Simulation summary

Calculations on tetragonal Au2WTi3 in P4/mmm with TM (remark: doubtful: it includes the strain energy of another functional's geometry) yield an enthalpy of formation of -0.26 eV/atom.